According to binary-encounter-Bethe (BEB) theory on G0W0 levels//ωB97X-D3(BJ), gaseous GeMe3(NEtMe) (name: (ethylmethylamino)trimethylgermane) (remark: not checked against measurements) has a total ionization cross section at an incident electron energy of 8 eV of 0.00324 Å², a total ionization cross section at an incident electron energy of 10 eV of 0.375 Å², a total ionization cross section at an incident electron energy of 12 eV of 1.16 Å², a total ionization cross section at an incident electron energy of 15 eV of 3.56 Å², a total ionization cross section at an incident electron energy of 20 eV of 9.42 Å² and a total ionization cross section at an incident electron energy of 30 eV of 17.7 Å². According to binary-encounter-Bethe (BEB) theory on G0W0 levels//ωB97X-D3(BJ), gaseous LaH(tBu)2 (name: bis(tert-butyl)hydridolanthanum) (remark: not checked against measurements) has a total ionization cross section at an incident electron energy of 8 eV of 0.482 Å², a total ionization cross section at an incident electron energy of 10 eV of 2.30 Å², a total ionization cross section at an incident electron energy of 12 eV of 4.02 Å², a total ionization cross section at an incident electron energy of 15 eV of 7.60 Å², a total ionization cross section at an incident electron energy of 20 eV of 14.7 Å² and a total ionization cross section at an incident electron energy of 30 eV of 24.2 Å². According to binary-encounter-Bethe (BEB) theory on Hartree-Fock orbitals with an ωB97M-V threshold, gaseous YH(NMe2)2 (name: bis(dimethylamido)hydridoyttrium) (remark: not checked against measurements) has a total ionization cross section at an incident electron energy of 8 eV of 0.0376 Å², a total ionization cross section at an incident electron energy of 10 eV of 0.705 Å², a total ionization cross section at an incident electron energy of 12 eV of 1.90 Å², a total ionization cross section at an incident electron energy of 15 eV of 4.05 Å², a total ionization cross section at an incident electron energy of 20 eV of 8.44 Å² and a total ionization cross section at an incident electron energy of 30 eV of 14.7 Å². According to binary-encounter-Bethe (BEB) theory on G0W0 levels//ωB97X-D3(BJ), gaseous GeH2(thf) (name: dihydrido(tetrahydrofuran)germanium) (remark: not checked against measurements) has a total ionization cross section at an incident electron energy of 8 eV of 0.0223 Å², a total ionization cross section at an incident electron energy of 10 eV of 0.776 Å², a total ionization cross section at an incident electron energy of 12 eV of 1.78 Å², a total ionization cross section at an incident electron energy of 15 eV of 3.75 Å², a total ionization cross section at an incident electron energy of 20 eV of 7.51 Å² and a total ionization cross section at an incident electron energy of 30 eV of 12.9 Å². At the binary-encounter-Bethe (BEB) theory on G0W0 levels//ωB97X-D3(BJ) level, gaseous HfF2(NMe2) (name: (dimethylamido)difluorohafnium) (remark: not checked against measurements) shows a total ionization cross section at an incident electron energy of 8 eV of 0.181 Å², a total ionization cross section at an incident electron energy of 10 eV of 0.660 Å², a total ionization cross section at an incident electron energy of 12 eV of 1.26 Å², a total ionization cross section at an incident electron energy of 15 eV of 2.37 Å², a total ionization cross section at an incident electron energy of 20 eV of 5.43 Å² and a total ionization cross section at an incident electron energy of 30 eV of 9.94 Å². At the binary-encounter-Bethe (BEB) theory on G0W0 levels//ωB97X-D3(BJ) level, gaseous SnH(NMe2)2 (name: bis(dimethylamido)hydridotin) (remark: not checked against measurements) shows a total ionization cross section at an incident electron energy of 8 eV of 0.142 Å², a total ionization cross section at an incident electron energy of 10 eV of 0.971 Å², a total ionization cross section at an incident electron energy of 12 eV of 2.10 Å², a total ionization cross section at an incident electron energy of 15 eV of 4.42 Å², a total ionization cross section at an incident electron energy of 20 eV of 9.48 Å² and a total ionization cross section at an incident electron energy of 30 eV of 16.5 Å². According to binary-encounter-Bethe (BEB) theory on Hartree-Fock orbitals with an ωB97M-V threshold, gaseous W(CO)4(py) (name: tetracarbonyl(pyridine)tungsten) (remark: not checked against measurements) has a total ionization cross section at an incident electron energy of 8 eV of 0.345 Å², a total ionization cross section at an incident electron energy of 10 eV of 1.71 Å², a total ionization cross section at an incident electron energy of 12 eV of 3.06 Å², a total ionization cross section at an incident electron energy of 15 eV of 5.12 Å², a total ionization cross section at an incident electron energy of 20 eV of 9.60 Å² and a total ionization cross section at an incident electron energy of 30 eV of 17.8 Å². According to binary-encounter-Bethe (BEB) theory on G0W0 levels//ωB97X-D3(BJ), gaseous V(NEtMe) (name: (ethylmethylamido)vanadium) (remark: not checked against measurements) has a total ionization cross section at an incident electron energy of 8 eV of 0.470 Å², a total ionization cross section at an incident electron energy of 10 eV of 1.53 Å², a total ionization cross section at an incident electron energy of 12 eV of 2.57 Å², a total ionization cross section at an incident electron energy of 15 eV of 4.50 Å², a total ionization cross section at an incident electron energy of 20 eV of 8.10 Å² and a total ionization cross section at an incident electron energy of 30 eV of 12.9 Å².